First-principles data

Q: What does GAM give for the Be$_\text{Pd}$ defect (site 1 of 3) in tetragonal PdSe in No. 84 (1-in-16 replacement)?
A: The density of states within about 0.4 eV of the Fermi level is 0.382 states/eV per atom.

Task: estimate the PBEsol result for the Bi$_\text{Sb}$ defect in trigonal Ba$_3$MnO$_9$Sb$_2$ in No. 164 (1-in-4 replacement).
Answer: density of states within about 0.4 eV of the Fermi level 0.097 states/eV per atom, spin polarisation near the Fermi level 62.08 %, net spin moment of the cell 7.59 μB and largest spin moment on one atom 3.851 μB

Task: estimate the PBEsol result for the neutral V$_\text{Rh}$ defect in rhombohedral Cu$_5$Rh$_3$ in No. 166 (cell size N$_{atoms}$ = 32).
Answer: density of states within about 0.4 eV of the Fermi level 0.870 states/eV per atom

Task: estimate the HSE06 result for the neutral Pd$_\text{Au}$ defect (next to 4 Al, 8 Au and 1 Pd) in monoclinic AlAu$_3$Pd in No. 12 (cell size N$_{atoms}$ = 30).
Answer: density of states within about 0.4 eV of the Fermi level 0.253 states/eV per atom

Task: estimate the r2SCAN result for the neutral Pd$_\text{Pt}$ defect in rhombohedral CuPdPt$_2$Sc$_4$ in No. 166 (cell size N$_{atoms}$ = 32).
Answer: density of states within about 0.4 eV of the Fermi level 0.604 states/eV per atom

Q: What does HSE06 give for trigonal GeMg$_2$ in No. 157?
A: The density of states within about 0.4 eV of the Fermi level is 0.169 states/eV per atom.

Task: estimate the rSCAN result for neutral vanadium on the molybdenum site in cubic MoV$_2$ in No. 227 (cell size N$_{atoms}$ = 24).
Answer: density of states within about 0.4 eV of the Fermi level 0.676 states/eV per atom

Q: What does TM give for the Ti$_\text{Ta}$ defect (site 1 of 2) in 1T'-TaTe$_2$ in No. 12 (1-in-9 replacement)?
A: The density of states within about 0.4 eV of the Fermi level is 0.446 states/eV per atom.

Q: What does r²SCAN+SOC give for the neutral Vac$_\text{Nb}$ defect (site 1 of 3) in monoclinic C$_6$Nb$_3$V$_2$W in No. 6 (cell size N$_{atoms}$ = 24)?
A: The density of states within about 0.4 eV of the Fermi level is 0.391 states/eV per atom.

Q: What does r2SCAN give for the In$_\text{Zn}$ defect in tetragonal AgGaZn in No. 107 (1-in-9 replacement)?
A: The density of states within about 0.4 eV of the Fermi level is 0.241 states/eV per atom.

Q: What does r2SCAN give for the Fe$_\text{W}$ defect (site 1 of 2) in orthorhombic MoTe$_8$VW$_2$ in No. 25 (1-in-4 replacement)?
A: The density of states within about 0.4 eV of the Fermi level is 0.291 states/eV per atom, the spin polarisation near the Fermi level is 14.24 %, the net spin moment of the cell is 2.28 μB and the largest spin moment on one atom is 2.385 μB.

Q: What does PBEsol+SOC give for MgCd3Te4 in Pm-3m?
A: The density of states within about 0.4 eV of the Fermi level is 0.408 states/eV per atom and the energy of mixing from CdTe and MgTe in the Fm-3m structure is 8.251 meV/atom.

Q: What does r2SCAN give for orthorhombic MoTa$_6$W$_5$ in No. 71?
A: The density of states within about 0.4 eV of the Fermi level is 0.744 states/eV per atom.

Task: estimate the PBEsol result for the neutral Sc$_\text{Sn}$ defect in tetragonal Pt$_9$ScSn$_2$ in No. 123 (cell size N$_{atoms}$ = 24).
Answer: density of states within about 0.4 eV of the Fermi level 0.507 states/eV per atom

Task: estimate the vdW-DF2 result for Au substituting for Ag (site 3 of 4) in Ag4Cu5 in P3m1 (6.25% Au).
Answer: density of states within about 0.4 eV of the Fermi level 0.300 states/eV per atom

Task: estimate the HISS result for anti-CdI2-type CTa$_2$.
Answer: density of states within about 0.4 eV of the Fermi level 0.165 states/eV per atom

Task: estimate the r²SCAN+SOC result for the Sn$_\text{Si}$ defect in tetragonal SiTa$_2$ in No. 140 (1-in-8 replacement).
Answer: density of states within about 0.4 eV of the Fermi level 0.507 states/eV per atom

Task: estimate the GAM result for the neutral P$_\text{Ni}$ defect (11-fold site) in tetragonal FeNi$_5$P in No. 123 (cell size N$_{atoms}$ = 28).
Answer: density of states within about 0.4 eV of the Fermi level 0.677 states/eV per atom, spin polarisation near the Fermi level -36.04 %, net spin moment of the cell 18.23 μB and largest spin moment on one atom 3.215 μB

Task: estimate the PBEsol result for WC-type MoN in P-6m2.
Answer: density of states within about 0.4 eV of the Fermi level 0.542 states/eV per atom

Q: What does PBEsol give for the Y$_\text{Ba}$ defect in orthorhombic Ag$_3$Ba$_2$Sn$_5$ in No. 21 (1-in-6 replacement)?
A: The density of states within about 0.4 eV of the Fermi level is 0.418 states/eV per atom.

Task: estimate the r2SCAN result for Y2Pt3Pd3 in Pmmm.
Answer: density of states within about 0.4 eV of the Fermi level 0.619 states/eV per atom

Q: What does optPBE-vdW give for the neutral V$_\text{Ni}$ defect in orthorhombic CoFe$_5$MnNi in No. 71 (cell size N$_{atoms}$ = 32)?
A: The density of states within about 0.4 eV of the Fermi level is 1.143 states/eV per atom, the spin polarisation near the Fermi level is -2.88 %, the net spin moment of the cell is 66.76 μB and the largest spin moment on one atom is 2.555 μB.

Task: estimate the HSE06 result for Ge substituting for Si in ScPdSi in Pnma (1 in 8).
Answer: density of states within about 0.4 eV of the Fermi level 0.342 states/eV per atom

Q: What does r2SCAN give for rhombohedral CaNi$_2$O$_6$Ru in No. 146?
A: The density of states within about 0.4 eV of the Fermi level is 0.251 states/eV per atom, the spin polarisation near the Fermi level is 64.67 % and the largest spin moment on one atom is 1.687 μB.

Q: What does r2SCAN give for the Cu$_\text{Mn}$ defect in tetragonal B$_2$Hf$_2$Mn in No. 127 (1-in-6 replacement)?
A: The density of states within about 0.4 eV of the Fermi level is 0.406 states/eV per atom.

Task: estimate the LDA result for trigonal Hf$_3$S$_8$Te$_2$Zr$_2$ in No. 164.
Answer: density of states within about 0.4 eV of the Fermi level 0.221 states/eV per atom

Task: estimate the HSE06 result for tetragonal Pd$_2$VW$_3$ in No. 99.
Answer: density of states within about 0.4 eV of the Fermi level 0.666 states/eV per atom and energy of mixing from V2Pd and W2Pd in the P4/nmm structure 16.97 meV/atom

Q: What does OFR2 give for Ni6InSn in P-6m2?
A: The density of states within about 0.4 eV of the Fermi level is 1.113 states/eV per atom.

Q: What does r2SCAN give for monoclinic C$_2$GeSi$_3$Sn$_2$ in No. 6?
A: The density of states within about 0.4 eV of the Fermi level is 0.175 states/eV per atom.

Task: estimate the r2SCAN result for LaYPS in R3m.
Answer: density of states within about 0.4 eV of the Fermi level 0.348 states/eV per atom

Task: estimate the AM05+SOC result for rhombohedral CoO$_2$Pt in No. 166.
Answer: density of states within about 0.4 eV of the Fermi level 0.311 states/eV per atom

Task: estimate the revTPSS result for orthorhombic Ir$_5$PtW$_2$ in No. 38.
Answer: density of states within about 0.4 eV of the Fermi level 0.676 states/eV per atom